Compound  Method  Result
Tl(0001) on TaSi2(10−11) (C40 structure)  r²SCAN+rVV10  interface separation energy 1.35 J/m^2; W_adh (upper limit 2 × metal surface energy) 0.94 J/m^2; Young–Dupré contact angle 0 °; interlayer distance at the interface 2.02 angstrom
GaAs/AlP0.5As0.5 interface grown on GaAs(110)  HSE06 + spin-orbit coupling  conduction band offset of AlP0.5As0.5 with respect to GaAs -0.063 eV; valence band offset of GaAs with respect to AlP0.5As0.5 0.757 eV; calculated E_g(GaAs) 1.304 eV; calculated E_g(AlP0.5As0.5) 1.999 eV